Ta$_2$OsC$_3$ (space group P$\bar{6}$2m); DFT (r2SCAN); bulk modulus 302 GPa